Simulation summary

Within r²SCAN, substitutional Mg on the Zn site at the Zn-core 30° Shockley partial in ZnS [F-43m] (Burgers vector 1/6⟨112⟩, line along ⟨110⟩, glide plane (111), core structure: glide set, unreconstructed, one defect per 15.2 Å of line) is found to have a distance from Mg to its nearest atom (at the core, charge 0) of 2.42 Å, a Löwdin charge of Mg (at the core, charge 0) of 1.46 e, a distance of its best site from the core's centre (charge 0) of 3.7 Å and an excess Voronoi volume of its best site in the clean core (charge 0) of 4.0 %.